DFT results

Formula & Symmetry & System & Method & Remark & Result \\
\hline
TaNiB & Cmcm & (001) surface, 9.1 Å film & SG4 & doubtful & electronic DOS in a window of about ±0.2 eV centered on the Fermi energy 0.638 states/eV per atom \\
ZnLaAsN & P6$_3$mc & - & r²SCAN & - & electronic DOS in a window of about ±0.2 eV centered on the Fermi energy 0.925 states/eV per atom \\
MgZn2 & C2/c & (001) surface, 7.2 Å film & LDA & - & electronic DOS in a window of about ±0.2 eV centered on the Fermi energy 0.300 states/eV per atom \\
LiMgPdSn-type SnCoFeTi & - & (110) facet, 4.2 Å film & SOGGA & doubtful & electronic DOS in a window of about ±0.2 eV centered on the Fermi energy 1.385 states/eV per atom; spin polarization around the Fermi energy -36.83 %; largest on-site spin moment 1.868 μB \\
SrRhBi & P21/m & - & WC & - & electronic DOS in a window of about ±0.2 eV centered on the Fermi energy 0.518 states/eV per atom \\
BiMoTi$_4$ & C2/m & (010) facet, 5.1 Å film & HSE06 & - & electronic DOS in a window of about ±0.2 eV centered on the Fermi energy 0.643 states/eV per atom \\
Ni$_2$PdGe$_2$ & Pm & (010) facet, 12.9 Å film & r²SCAN & - & electronic DOS in a window of about ±0.2 eV centered on the Fermi energy 0.465 states/eV per atom \\
AlFe$_5$Si$_4$ & P4/mmm & (110) facet, 7.8 Å film & HSE06 & - & electronic DOS in a window of about ±0.2 eV centered on the Fermi energy 0.191 states/eV per atom \\
GaAg$_2$SrS$_4$ & I-42m & - & HISS & - & electronic DOS in a window of about ±0.2 eV centered on the Fermi energy 0.315 states/eV per atom \\
PtTa$_5$ & C2/m & (110) facet, 6.3 Å film & PBEsol & - & electronic DOS in a window of about ±0.2 eV centered on the Fermi energy 0.872 states/eV per atom \\
CaMg3Cu3 & P63/m & (0001) surface, 4.2 Å film & r²SCAN & doubtful & electronic DOS in a window of about ±0.2 eV centered on the Fermi energy 0.419 states/eV per atom \\
ScAsTe & P4/nmm & (100) facet, 5.8 Å film & PBEsol & - & electronic DOS in a window of about ±0.2 eV centered on the Fermi energy 0.636 states/eV per atom \\
Ba2Pd6GaAs & R-3m & (10-10) surface, 7.6 Å film & PBEsol & - & electronic DOS in a window of about ±0.2 eV centered on the Fermi energy 0.296 states/eV per atom \\
La3Ti2N6 & I4/mmm & (101) surface, 11.6 Å film & HISS & - & electronic DOS in a window of about ±0.2 eV centered on the Fermi energy 0.256 states/eV per atom \\
HfTiMoCu & P4mm & (110) surface, 9.1 Å film & PBEsol & - & electronic DOS in a window of about ±0.2 eV centered on the Fermi energy 0.959 states/eV per atom \\
AgAuPdCa & I-4m2 & (100) facet, 4.2 Å film & HISS & - & electronic DOS in a window of about ±0.2 eV centered on the Fermi energy 0.245 states/eV per atom \\